We ran GGA-PBE on GdCrS3 [Pnma] and found that its magnetic moment is 0.00 μB/atom.